InGaZnO<sub>4</sub> in the amorphous state, O atom (bonded to 1 In, 2 Ga and 1 Zn; 2.91 Å from the defect) at interstitial H (charge -1; as H on metal; nearest metals In at 1.8 Å, Zn at 2.0 Å, In at 2.2 Å, In at 2.7 Å and Zn at 2.8 Å) by HSE06 on r2SCAN geometries (remark: such values missed their lab check; a learned potential made the glass; usually not the lowest form at this charge) -> ¹⁷O quadrupolar coupling constant C_Q 3.98 MHz